Computed values

AgCu2CoF8 in P1 by r2SCAN+U+rVV10 => modulus of elasticity in shear 29.9 GPa, Young's modulus 78.2 GPa, Poisson ratio 0.31, density 5.26 g/cc, bulk modulus 61.6 GPa, universal elastic anisotropy (AU) 1.2
BiMnInO6 in P-31c by r2SCAN+U => modulus of elasticity in shear 75.5 GPa, Young's modulus 197 GPa, Poisson ratio 0.30, density 7.38 g/cc, bulk modulus 158 GPa, universal elastic anisotropy (AU) 0.24
TaNb2W8 in C2/m by r2SCAN => modulus of elasticity in shear 125 GPa, Young's modulus 326 GPa, Poisson ratio 0.31, density 16.9 g/cc, bulk modulus 280 GPa, universal elastic anisotropy (AU) 0.11
La4BiAsS2 in P2/m by r2SCAN+rVV10 => modulus of elasticity in shear 40.3 GPa, Young's modulus 102 GPa, Poisson ratio 0.26, density 6.48 g/cc, bulk modulus 71.8 GPa, universal elastic anisotropy (AU) 1.5
Cs4Au3 in I-43d by r2SCAN => modulus of elasticity in shear 5.0 GPa, Young's modulus 13.0 GPa, Poisson ratio 0.30, density 5.91 g/cc, bulk modulus 10.7 GPa, universal elastic anisotropy (AU) 0.62
Zr2Ni3Sn2 in R3m by r2SCAN => modulus of elasticity in shear 55.7 GPa, Young's modulus 148 GPa, Poisson ratio 0.33, density 8.31 g/cc, bulk modulus 141 GPa, universal elastic anisotropy (AU) 0.34
ordered CaHf0.5Ti0.5P2 in P2/m by r2SCAN => modulus of elasticity in shear 58.5 GPa, Young's modulus 143 GPa, Poisson ratio 0.23, density 4.43 g/cc, bulk modulus 87.6 GPa, universal elastic anisotropy (AU) 0.64
La4YAs5 in I4/m by r2SCAN+rVV10 => modulus of elasticity in shear 46.3 GPa, Young's modulus 115 GPa, Poisson ratio 0.24, density 5.95 g/cc, bulk modulus 73.7 GPa, universal elastic anisotropy (AU) 0.74